{"compound": "C2BrNO", "space_group": "P-1, No. 2", "method": "DFT-LDA", "lowest optical phonon at the zone centre (negative if imaginary) [cm⁻¹]": 37.94}